DFT results

PBEsol predicts that the solute element In at the (111)-oriented free surface of Al in #225 (vicinal (332) face without reconstruction, 13.1 Å terraces separated by close-packed B ledges (triangular microfacets), one In solute per 8.5 Å of ledge, replacing an outermost-layer Al atom at the centre of the terrace) has a vertical distance above the unrelaxed terrace plane of 0.67 angstrom and a shortest indium-aluminum distance of 2.93 angstrom.